Simulation summary

Within DFT (PBEsol), ordered Ge<sub>0.5</sub>Sn<sub>0.25</sub>Si<sub>0.25</sub>O<sub>2</sub> (P1) (remark: doubtful: the cell and its end members may not have kept one structure) is found to have an energy of mixing from GeSiO4 and GeSnO4 in the C2 structure of -1.259 meV/atom.